Simulation summary

Calculations on adsorbed Rh(CO) on Rh(111) with rev-vdW-DF2 yield a shortest bond from adsorbate Rh to surface Rh of 2.51 Å, a shortest bond from adsorbate C to surface Rh of 1.98 Å, a Rh-C bond length within the adsorbate of 1.95 Å and a C-O bond length within the adsorbate of 1.18 Å.